FeCo4Pt6Ni [Pmm2] by r2SCAN meta-GGA => density of states within about 0.4 eV of the Fermi level 0.813 states/eV per atom, spin polarisation near the Fermi level -60.03 %, largest spin moment on one atom 3.250 μB
orthorhombic CoGdPbSi2 [No. 42] by HISS => density of states within about 0.4 eV of the Fermi level 0.261 states/eV per atom, spin polarisation near the Fermi level 4.58 %, largest spin moment on one atom 7.130 μB